Calculated properties

aqueous [W(OH)3(H2O)3]⁺, distorted octahedral, triplet by ωB97M-V/SMD//B3LYP-D4 with no outer waters -> smallest W–O(hydroxide) Wiberg bond index (WBI) 0.75, greatest Wiberg bond index from W to a hydroxido ligand 0.86, minimum tungsten–water Wiberg bond index 0.27, largest W–O(water) Wiberg bond index 0.38